- non-crystalline In–Ga–Zn oxide with [In]:[Ga]:[Zn] = 3:2:1, In atom (with a share of the trapped electrons; neighbours O at 2.07, 2.17, 2.20 and 2.27 Å; nearest metal In at 2.79 Å; 2.82 Å from the defect) at interstitial H (charge -1; as a hydroxyl; nearest metals Ga at 2.4 Å, In at 2.8 Å, In at 3.0 Å, In at 3.2 Å and Ga at 3.2 Å): LAK on r2SCAN geometries (remark: such values missed their lab check, which had only other elements; a learned potential made the glass; it may ionize in a larger cell; metals trap two of the electrons, and in HSE06 such forms are almost never as stable as charge +1; includes a lasting rearrangement of the glass; the sign means little, as η is near 1) ¹¹⁵In quadrupolar coupling constant C_Q -355 MHz, η (EFG) 0.92
- amorphous oxide of In and Ga in the atomic ratio 1:5, In atom (bonded to 5 O at 2.04 to 2.19 Å), no defects, quench #5: HSE06 on r2SCAN geometries (remark: such values missed their lab check, which had only other elements; a learned potential made the glass) ¹¹⁵In quadrupolar coupling constant C_Q -178 MHz
- non-crystalline In–Ga–Zn oxide with [In]:[Ga]:[Zn] = 10:1:1, In atom (bonded to 5 O; 3.89 Å from the defect) at an O vacancy (charge +2; the missing O was bonded to 4 In; nearest metals In at 2.2 Å, In at 2.4 Å, In at 2.7 Å, In at 2.8 Å and In at 3.5 Å): LAK on r2SCAN geometries (remark: such values missed their lab check, which had only other elements; a learned potential made the glass) ¹¹⁵In quadrupolar coupling constant C_Q 222 MHz
- amorphous oxide of In and Ga in the atomic ratio 3:1, In atom (neighbours O at 2.04, 2.05, 2.14 and 2.31 Å; nearest metal Ga at 3.09 Å; 2.71 Å from the defect) at an O vacancy (charge +2; the missing O was bonded to 2 In and 1 Ga; nearest metals Ga at 2.1 Å, In at 2.5 Å, In at 2.7 Å, In at 3.1 Å and In at 3.2 Å): LAK on r2SCAN geometries (remark: such values missed their lab check, which had only other elements; a learned potential made the glass) ¹¹⁵In quadrupolar coupling constant C_Q 448 MHz, η (EFG) 0.63
- InGaZnO4 in a low-density amorphous state at 5.24 g/cm³, In atom (bonded to 5 O; to 4 O without the defect; 3.94 Å from the defect) at an O vacancy with one H 3.7 Å away (charge -1; as H on metal; the missing O was bonded to 1 In and 2 Zn; the metals nearest to the vacant site are In at 1.7 Å, Zn at 1.8 Å, Zn at 1.9 Å, Zn at 2.5 Å and Zn at 3.2 Å): HSE06 on r2SCAN geometries (remark: such values missed their lab check, which had only other elements; a learned potential made the glass; metals trap two of the electrons, and in HSE06 such forms are almost never as stable as charge +1; the sign means little, as η is near 1) ¹¹⁵In quadrupolar coupling constant C_Q -201 MHz
- amorphous oxide of In and Zn in the atomic ratio 1:1, In atom (bonded to 6 O; 3.35 Å from the defect) at an O vacancy with one H 2.2 Å away (charge -1; as H on metal; the missing O was bonded to 2 In and 1 Zn; the metals nearest to the vacant site are In at 1.6 Å, In at 1.8 Å, Zn at 2.3 Å, In at 3.2 Å and In at 3.3 Å): HSE06 on r2SCAN geometries (remark: such values missed their lab check, which had only other elements; a learned potential made the glass; the structure isn't a minimum in HSE06; it may ionize in a larger cell; metals trap two of the electrons, and in HSE06 such forms are almost never as stable as charge +1) ¹¹⁵In quadrupolar coupling constant C_Q -171 MHz
- amorphous oxide of In and Zn in the atomic ratio 1:2, In atom (with a share of the trapped electrons; neighbours O at 2.10, 2.13, 2.17 and 2.18 Å; nearest metal In at 2.91 Å; 2.94 Å from the defect) at interstitial H (charge -1; as a hydroxyl; nearest metals Zn at 2.5 Å, Zn at 2.6 Å, Zn at 2.7 Å, Zn at 2.8 Å and Zn at 2.9 Å): HSE06 on r2SCAN geometries (remark: such values missed their lab check, which had only other elements; a learned potential made the glass; it may ionize in a larger cell; metals trap two of the electrons, and in HSE06 such forms are almost never as stable as charge +1; includes a lasting rearrangement of the glass; the sign means little, as η is near 1) ¹¹⁵In quadrupolar coupling constant C_Q 111 MHz, η (EFG) 0.82
- non-crystalline In2O3, In atom (bonded to 5 O at 2.00 to 2.33 Å), no defects, quench #5: DFT-r2SCAN (remark: such values missed their lab check, which had only other elements; a learned potential made the glass) ¹¹⁵In quadrupolar coupling constant C_Q -242 MHz, η (EFG) 0.39
- non-crystalline In–Ga–Zn oxide with [In]:[Ga]:[Zn] = 3:1:2, In atom (bonded to 6 O; 3.95 Å from the defect) at interstitial H (charge -1; as a hydroxyl; nearest metals In at 2.5 Å, In at 2.6 Å, Zn at 2.6 Å, Zn at 2.7 Å and Zn at 2.7 Å): LAK on r2SCAN geometries (remark: such values missed their lab check, which had only other elements; a learned potential made the glass; metals trap two of the electrons, and in HSE06 such forms are almost never as stable as charge +1; includes a lasting rearrangement of the glass) ¹¹⁵In quadrupolar coupling constant C_Q -150 MHz
- non-crystalline In–Ga–Zn oxide with [In]:[Ga]:[Zn] = 2:3:1, In atom (with a share of the trapped electrons; neighbours O at 2.12, 2.23, 2.36 and 2.37 Å; nearest metal Zn at 2.66 Å; 3.88 Å from the defect) at an O vacancy with one H 6.0 Å away (charge -1; as H on metal; the missing O was bonded to 1 In and 2 Ga; the metals nearest to the vacant site are In at 2.0 Å, Zn at 2.3 Å, Ga at 2.5 Å, Ga at 3.0 Å and In at 3.1 Å): LAK on r2SCAN geometries (remark: such values missed their lab check, which had only other elements; a learned potential made the glass; it may ionize in a larger cell; metals trap two of the electrons, and in HSE06 such forms are almost never as stable as charge +1) ¹¹⁵In quadrupolar coupling constant C_Q -238 MHz, η (EFG) 0.61
- amorphous In-Ga oxide (In:Ga = 1:1), In atom (bonded to 6 O at 2.11 to 2.35 Å), defect-free, quenched sample 6: DFT-r2SCAN (remark: such values missed their lab check, which had only other elements; a learned potential made the glass) ¹¹⁵In quadrupolar coupling constant C_Q 267 MHz, η (EFG) 0.10
- non-crystalline In–Ga–Zn oxide with [In]:[Ga]:[Zn] = 4:1:1, In atom (bonded to 6 O at 2.12 to 2.34 Å), no defects, quench #6: HSE06 on r2SCAN geometries (remark: such values missed their lab check, which had only other elements; a learned potential made the glass) ¹¹⁵In quadrupolar coupling constant C_Q -202 MHz
- amorphous oxide of In and Ga in the atomic ratio 1:2, In atom (bonded to 7 O; 2.95 Å from the defect) at interstitial H (charge -1; as H on metal; nearest metals Ga at 1.5 Å, Ga at 1.9 Å, Ga at 2.8 Å, In at 3.0 Å and Ga at 3.1 Å): HSE06 on r2SCAN geometries (remark: such values missed their lab check, which had only other elements; a learned potential made the glass; usually not the lowest form at this charge) ¹¹⁵In quadrupolar coupling constant C_Q -92 MHz
- amorphous oxide of In and Zn in the atomic ratio 2:1, In atom (bonded to 5 O; 3.59 Å from the defect) at an O vacancy (charge +2; the missing O was bonded to 3 In and 1 Zn; nearest metals In at 2.3 Å, In at 2.5 Å, In at 2.6 Å, In at 2.8 Å and Zn at 2.9 Å): HSE06 on r2SCAN geometries (remark: such values missed their lab check, which had only other elements; a learned potential made the glass; includes a lasting rearrangement of the glass; the sign means little, as η is near 1) ¹¹⁵In quadrupolar coupling constant C_Q 172 MHz
- amorphous oxide of In and Zn in the atomic ratio 5:1, In atom (bonded to 5 O and 1 H; to 5 O without the defect; 2.40 Å from the defect) at an O vacancy holding one H (charge +1; as H on metal; the missing O was bonded to 4 In; nearest metals In at 2.1 Å, In at 2.2 Å, In at 2.2 Å, In at 2.4 Å and In at 3.8 Å): LAK on r2SCAN geometries (remark: such values missed their lab check, which had only other elements; a learned potential made the glass; includes a lasting rearrangement of the glass) ¹¹⁵In quadrupolar coupling constant C_Q 365 MHz
- non-crystalline In–Ga–Zn oxide with [In]:[Ga]:[Zn] = 3:1:1, In atom (bonded to 6 O at 2.05 to 2.40 Å), no defects, quench #6: DFT-r2SCAN (remark: such values missed their lab check, which had only other elements; a learned potential made the glass) ¹¹⁵In quadrupolar coupling constant C_Q -205 MHz, η (EFG) 0.69
- non-crystalline In–Ga–Zn oxide with [In]:[Ga]:[Zn] = 1:2:1, In atom (bonded to 5 O and 1 H; to 6 O without the defect; 1.80 Å from the defect) at an O vacancy holding two H (charge 0; as two H on metals; the missing O was bonded to 2 In, 1 Ga and 1 Zn; nearest metals Zn at 2.1 Å, In at 2.2 Å, Ga at 2.3 Å, In at 2.4 Å and In at 3.3 Å): LAK on r2SCAN geometries (remark: such values missed their lab check, which had only other elements; a learned potential made the glass) ¹¹⁵In quadrupolar coupling constant C_Q 63 MHz
- non-crystalline In–Ga–Zn oxide with [In]:[Ga]:[Zn] = 5:1:6, In atom (bonded to 5 O and 1 H; to 6 O without the defect; 1.84 Å from the defect) at an O vacancy with one H 2.7 Å away (charge -1; as H on metal; the missing O was bonded to 1 In and 3 Zn; the metals nearest to the vacant site are Zn at 1.6 Å, Zn at 1.8 Å, In at 2.0 Å, Zn at 2.2 Å and Zn at 3.1 Å): LAK on r2SCAN geometries (remark: such values missed their lab check, which had only other elements; a learned potential made the glass; it may ionize in a larger cell; metals trap two of the electrons, and in HSE06 such forms are almost never as stable as charge +1) ¹¹⁵In quadrupolar coupling constant C_Q 115 MHz
- amorphous oxide of In and Ga in the atomic ratio 2:1, In atom (neighbours O at 2.06, 2.08, 2.10, 2.18 and 2.18 Å; nearest metal Ga at 3.01 Å; 3.03 Å from the defect) at interstitial H (charge +1; as a hydroxyl; nearest metals In at 2.5 Å, In at 2.6 Å, In at 2.8 Å, Ga at 2.9 Å and In at 3.0 Å): HSE06 on r2SCAN geometries (remark: such values missed their lab check, which had only other elements; a learned potential made the glass; includes a lasting rearrangement of the glass) ¹¹⁵In quadrupolar coupling constant C_Q 353 MHz, η (EFG) 0.32
- non-crystalline In–Ga–Zn oxide with [In]:[Ga]:[Zn] = 2:1:3, In atom (bonded to 6 O; to 5 O without the defect; 3.64 Å from the defect) at interstitial H (charge -1; as a hydroxyl; nearest metals Zn at 2.5 Å, Ga at 2.7 Å, Zn at 2.7 Å, In at 2.9 Å and In at 2.9 Å): HSE06 on r2SCAN geometries (remark: such values missed their lab check, which had only other elements; a learned potential made the glass; it may ionize in a larger cell; metals trap two of the electrons, and in HSE06 such forms are almost never as stable as charge +1; includes a lasting rearrangement of the glass) ¹¹⁵In quadrupolar coupling constant C_Q -180 MHz
- amorphous In-Ga-Zn oxide (In:Ga:Zn = 2:1:1), In atom (with a share of the trapped electrons; neighbours O at 2.11, 2.12, 2.13 and 2.18 Å; nearest metal Zn at 2.83 Å; 2.09 Å from the defect) at an O vacancy (charge 0; the missing O was bonded to 3 In and 1 Zn; nearest metals Zn at 1.5 Å, In at 2.1 Å, In at 2.1 Å, In at 2.6 Å and In at 3.5 Å): LAK on r2SCAN geometries (remark: such values missed their lab check, which had only other elements; a learned potential made the glass; it may ionize in a larger cell) ¹¹⁵In quadrupolar coupling constant C_Q 145 MHz, η (EFG) 0.62
- amorphous In-Ga-Zn oxide (In:Ga:Zn = 2:1:2), In atom (bonded to 6 O; 3.96 Å from the defect) at two interstitial H from a split H2 (charge 0; as one H on metal and a hydroxyl; the metals nearest to either H are Zn at 1.6 Å, In at 2.7 Å, In at 2.8 Å, Zn at 2.8 Å and In at 3.1 Å): HSE06 on r2SCAN geometries (remark: such values missed their lab check, which had only other elements; a learned potential made the glass) ¹¹⁵In quadrupolar coupling constant C_Q -177 MHz
- non-crystalline In–Ga–Zn oxide with [In]:[Ga]:[Zn] = 1:1:2, In atom (bonded to 5 O; 3.97 Å from the defect) at an O vacancy holding one H (charge -1; as H on metal; the missing O was bonded to 1 In, 1 Ga and 2 Zn; nearest metals In at 2.0 Å, Zn at 2.0 Å, Zn at 2.1 Å, Ga at 2.2 Å and Zn at 3.4 Å): DFT-r2SCAN (remark: such values missed their lab check, which had only other elements; a learned potential made the glass; metals trap two of the electrons, and in HSE06 such forms are almost never as stable as charge +1; the sign means little, as η is near 1) ¹¹⁵In quadrupolar coupling constant C_Q -161 MHz, η (EFG) 0.99
- non-crystalline In–Ga–Zn oxide with [In]:[Ga]:[Zn] = 1:4:1, In atom (bonded to 6 O; 3.26 Å from the defect) at interstitial H (charge -1; as H on metal; nearest metals Zn at 1.7 Å, Zn at 1.7 Å, Ga at 2.6 Å, Ga at 3.1 Å and In at 3.3 Å): LAK on r2SCAN geometries (remark: such values missed their lab check, which had only other elements; a learned potential made the glass; usually not the lowest form at this charge) ¹¹⁵In quadrupolar coupling constant C_Q -134 MHz